Kr–Pt pair (neutral atoms, isolated), ΔE = E_pair − ΣE_atom, lowest electronic state identified by scalar-relativistic LDA (remark: not checked against measurements) -> interatomic potential at 0.35 Å 9545.8 eV, interatomic potential at 0.4 Å 6572.7 eV, interatomic potential at 0.45 Å 4630.4 eV, interatomic potential at 0.5 Å 3289.2 eV, interatomic potential at 0.6 Å 1740.6 eV, interatomic potential at 0.7 Å 998.3 eV
gaseous ScH3, name: scandium trihydride by ωB97M-V//ωB97X-D3(BJ) -> change in cation energy upon geometry optimization from the neutral structure (cation rearranges) -2.96 eV, change in anion energy upon geometry optimization from the neutral structure -0.19 eV
α-cristobalite SiO2(101) with 4.9 single silanols per nm², C atom (in C12H31AlN3; bonded to 3 H and C; 1.6 Å above the adsorbate-free surface's top heavy atom; one of 3 alike) of reacted Al(NEt2)3 (turned into C12H31AlN3 (with H from the slab, on O)), coverage 0.61 per nm² by r²SCAN on r²SCAN+rVV10 geometries (remark: other products may be lower) -> ground-state q_Bader(C) 0.02 e, net Bader charge of the core-ionized carbon atom, core-hole charge included -1.11 e, Bader electron gain ΔN of the adsorbate in response to core ionization (overestimates the transferred charge) 0.06, range of initial-state C 1s core-level shifts among like atoms (max − min) 0.23 eV
Si in #227, In dopant on the Si lattice site at the Shockley partial with 90° between its line and Burgers vector, Burgers vector 1/6⟨112⟩, line along ⟨110⟩, glide plane (111), core structure: glide set, with the double-period reconstruction, one defect per 15.4 Å of line by r2SCAN meta-GGA -> shortest interatomic distance from In in the bulk crystal (charge state -1) 2.51 Å, Löwdin atomic charge on In in the bulk (q = -1) -0.07 e
bare NiO(100), ligand transfer O* + SOCl2 → O-SOCl* + Cl*, which hands Cl to a top Ni atom (originally bonded to 5 O), 1.38 nm² cell by rev-vdW-DF2//r²SCAN+rVV10 (remark: not checked against measurements) -> reaction energy relative to the separated reactants -1.41 eV
Al₂O₃(0001) (α phase, clean surface), ordered monolayer of the carboxylic acid C11H5F17O2 (R-COOH → RCOO* + H*, R = 1H,1H,2H,2H-perfluorodecyl, H* on a surface anion) by BEEF-vdW on rev-vdW-DF2 geometries (remark: not checked against measurements; a small difference, which magnifies errors; at one density or more, a surface atom has sunk, which raises the work function, and another form may be as low) -> differential reaction energy per molecule from 2.04 to 2.56 molecules/nm² (negative = favorable) -2.2 eV
diamond-cubic Ge in Fd-3m, interstitial C, net spin 0 μB at charge 0 and 1 μB at charge -1 by DD-r²SCAN (remark: the spin is unsure; a lower electronic state was found; such values missed their lab check) -> vertical photoionization energy for hole emission from charge state 0 0.70 eV
metathesis reaction BCl₃ + SiH₂Cl₂ → BHCl₂ + SiHCl₃ in the gas phase by ωB97X-D3(BJ) -> entropy change from separated reactants to the transition state on the singlet potential energy surface at 298 K and 1 bar -163.8 J/(mol K), ΔE_ZPE (singlet TS minus separated reactants) 6.5 kJ mol⁻¹
InGaZnO₄ in a low-density amorphous state at 5.53 g/cm³, O atom (bonded to 2 In, 1 Ga and 1 Zn; 2.68 Å from the defect) at an O vacancy holding two H (charge +2; as one H on metal and a hydroxyl; the missing O was bonded to 2 In and 2 Zn; nearest metals In at 1.9 Å, In at 2.1 Å, Zn at 2.4 Å, Zn at 3.1 Å and Ga at 3.6 Å) by LAK on r²SCAN geometries (remark: such values missed their lab check; a learned potential made the glass) -> NQCC C_Q for ¹⁷O -2.85 MHz
clean Ru(0001), reaction Ru(EtCp)2 → C14H17Ru* + H* (by C-H scission; Ru(EtCp)2 = bis(ethylcyclopentadienyl)ruthenium) at a full inhibitor layer of butanethiol (bound by BuSH → C4H9S* + ½ H2; 5.7 per nm²), less one molecule per cell,, 1.57 nm² supercell by r²SCAN+rVV10 (remark: an unconfirmed saddle) -> Bader charge of the reacting Ru atom at the transition state 0.10 e, Bader charge of the reacting C atom at the transition state -0.16 e, Bader charge of the reacting H atom at the transition state -0.05 e
ordered Hf₀.₅Zr₀.₅O₂ in #7, Al at the Zr position, polar orthorhombic phase, Hf and Zr in alternate (001) planes, charge 0, spin 1/2, about C1 symmetry, nucleus: Zr with 7 O at 2.03 to 2.31 Å, 4.79 Å from the atom with the most spin by r²SCAN on HSE06 geometries (remark: a lower, rearranged state exists; the isotropic part lacks core polarization; in a test radical the isotropic part was over 25% off the all-electron value) -> ⁹¹Zr anisotropic hyperfine coupling constant b (A∥ = a + 2b) -0.79 MHz
α-Ga2O3 in R-3c, interstitial H by DD-RSH-CAM -> nearest-neighbour H–O distance, charge state +1 0.97 Å
solution-phase exchange [SbF₅(OH)]⁻ + HF ⇄ [SbF₆]⁻ + H₂O (solvent: water) by ωB97M-V/SMD//B3LYP-D4 with no outer waters (remark: not checked against measurements, and ωB97M-V/SMD's mean absolute error on binding constants is 8.1 log units) -> log_10 K (25 °C) 3.0, standard-state reaction Gibbs free energy (25 °C) -17.2 kJ mol⁻¹
clean Mo(110), reaction SiMe3(NMe2) → SiC4H12N* + CH3* (SiMe3(NMe2) = (dimethylamino)trimethylsilane), 1.12 nm² supercell by rev-vdW-DF2//r²SCAN+rVV10 (remark: r2SCAN+rVV10 missed its lab check on barriers) -> surface reaction barrier starting from the adsorbed state 0.50 eV, ΔETS (vs. separated reactants) -0.60 eV
electron-attachment-induced fragmentation of vapor-phase Si(CF₃)Cl into Si(CF₃)⁻ and neutral Cl by ωB97M-V//ωB97X-D3(BJ) (remark: not checked against measurements) -> thermodynamic threshold (T = 0 K) 2.82 eV
dissociation step *Al(C₂H₅)Cl → *AlCl + *C₂H₅ on the (110) facet of CoAl terminated by both Al and Co by rev-vdW-DF2 (remark: this method puts whole depositions too far uphill) -> reaction energy for separately adsorbed reactants and products -0.18 eV